r²SCAN+rVV10//rev-vdW-DF2 gives the decomposition of adsorbed Al(CH3CH(CH2)CH3)F to adsorbed AlF and CH3CH(CH2)CH3 on the Al/Rh termination of RhAl(110) (remark: the same calculation in rev-vdW-DF2 missed its lab check) an activation energy from the adsorbed reactant of 0.43 eV.

optB88-vdW//rev-vdW-DF2 gives CHCHCHCC(ads) → CCHCHCC(ads) + H(ads) on the Mo(111) surface (remark: the same calculation in rev-vdW-DF2 missed its lab check) an activation energy from the adsorbed reactant of 0.77 eV.

RPBE//rev-vdW-DF2 gives the dissociation of adsorbed RuF into adsorbed Ru and F on Ru(0001) with 5.9 preadsorbed I atoms per nm² (in-plane cell area 1.02 nm²) (remark: the barrier may be too high, as the path starts above the reactants' lowest state) an activation energy from the adsorbed reactant of 0.49 eV, a reverse reaction barrier with respect to separately adsorbed products of 0.53 eV and a ΔE_TS relative to the clean surface (gas-phase reference for both) of 0.31 eV.

rev-vdW-DF2 predicts that the surface reaction NH_ad → H_ad + N_ad on the Al termination of γ-TiAl(110) (remark: this method missed its lab check) has an activation energy from the adsorbed reactant of 0.95 eV.

rev-vdW-DF2 gives the SiH2I2* → SiHI2* + H* step on the Si-terminated PtSi(011) slab (axes b < a < c) (remark: this method missed its lab check; the barrier may be too low, as DFT didn't follow the whole path) an activation energy from the adsorbed reactant of 0.34 eV and an apparent activation energy relative to the gas-phase reactant of -0.24 eV.

RPBE//rev-vdW-DF2 predicts that the decomposition of surface-bound SiClN(CH3)2 to surface-bound N(CH3)2 and SiCl on silicon-terminated tetragonal MoSi2(112) has an activation energy from the adsorbed reactant of 0.11 eV.

RPBE//rev-vdW-DF2 predicts that loss of one H atom from adsorbed CH3CH(CH3)C(CH3)CH3 to the surface, forming CH3C(CH3)C(CH3)CH3* and H*, on Al-terminated RuAl(100) has an activation energy from the adsorbed reactant of 1.01 eV.

r²SCAN+rVV10//rev-vdW-DF2 predicts that the reaction AlCl3F* → AlCl2F* + Cl* on Al/Ir-terminated IrAl(110) (remark: the same calculation in rev-vdW-DF2 missed its lab check) has an activation energy from the adsorbed reactant of 0.55 eV.